Al2MoO6 [P-31m, #162] by TASK -> mean electron mass 2.44 m_e
AgPO3 [R-3, #148] by TASK -> mean electron mass 0.46 m_e
alpha-NiMoO4 [C2/m], +2.4% biaxial strain in the (001) plane, other dimensions held by r2SCAN+rVV10 (remark: doubtful) -> mean electron mass 1.88 m_e
C4HN5 [P21/c, #14] by rVV10 -> mean electron mass 2.41 m_e
In3Al2P5 [R3m, #160] by optB88-vdW (remark: doubtful) -> mean electron mass 0.12 m_e
C13H10N4Te5 [C2], -1.5% biaxial strain in the (010) plane by r2SCAN+D4+SOC (remark: doubtful) -> mean electron mass 2.45 m_e
CsRbCa2As2 [P4mm, #99] by r2SCAN+D3(BJ) -> mean electron mass 0.25 m_e
CdZnPbSe4 [I-4, #82] by r2SCAN -> mean electron mass 0.10 m_e
RbInI4O12 [C2, #5] by SOGGA -> mean electron mass 1.86 m_e
α-quartz GeO2 [P3121, #152] by PBEsol -> mean electron mass 0.40 m_e
Ga2Al2BAs5 [R3m, #160] by r2SCAN -> mean electron mass 0.09 m_e
SrO [Pm-3m, #221], at 5 GPa by r2SCAN -> mean electron mass 0.49 m_e; vs measured: SrO (Fm-3m) at ambient pressure: electron mass 0.77 m_e (polaron, Hall mobility)
cubic KCdF3 [Pm-3m, #221], on the lattice of RbCdF3 by HSE06 -> mean electron mass 0.47 m_e
C20H24N4O10 [P-1, #2], at 1.5 GPa by r2SCAN+rVV10 -> mean electron mass 4.47 m_e
CO2 [Pbcn, #60], at 1.5 GPa by PBEsol+D3(BJ) -> mean electron mass 0.75 m_e
Y4N2STeSe [P-1, #2], P-1 order with 80% unlike pairs by PBEsol -> mean electron mass 0.61 m_e
YScIn2N4 [I-4m2, #119] by r2SCAN -> mean electron mass 0.21 m_e
Bi2Se3 [P31c], +1% biaxial strain in the (10-10) plane by PBEsol+D3(BJ) -> mean electron mass 0.25 m_e; vs measured: unstrained Bi2Se3 (R-3m): electron mass 0.16 m_e (density-of-states, from transport, extrapolated to band edge)
Pb4GaTaO8 [Cmmm, #65], at 2 GPa by HSE06 -> mean electron mass 0.35 m_e
InGaN2 [P-3m1, #164] by r2SCAN -> mean electron mass 0.24 m_e
PF5 [P4/n] by HSE06+D3 -> mean electron mass 0.85 m_e
CsTlSe [P4/nmm, #129] by LDA (remark: doubtful) -> mean electron mass 0.43 m_e
AlBN2 [Pmm2], at 6 GPa by revTPSS -> mean electron mass 0.58 m_e
tetragonal CaTiO3 perovskite, +1.5% uniaxial strain along [110] by PBEsol (remark: doubtful) -> mean electron mass 0.74 m_e
C4H12Si [Pnma, #62], at 8 GPa by LDA -> mean electron mass 0.59 m_e
Xe [Im-3m, #229] by SCAN -> mean electron mass 0.46 m_e
CaK2I4 [C2/m, #12] by PBEsol (remark: doubtful) -> mean electron mass 0.70 m_e
V2MoO8 [Cmm2, #35], -0.75% uniaxial strain along [100] by r2SCAN -> mean electron mass 1.06 m_e
Tl2SeCl4Br2 [I4/mmm, #139], +3% biaxial strain in the (001) plane, other dimensions held by SCAN -> mean electron mass 0.62 m_e
C11H15CuCl2N2O2 [P1] by rVV10 (remark: doubtful: the cell isn't fully relaxed) -> mean electron mass 5.83 m_e
MgMn5Te6 [P3m1] by r2SCAN -> mean electron mass 2.29 m_e
YTiTaO6 [P-31c, #163] by rSCAN (remark: doubtful) -> mean electron mass 2.12 m_e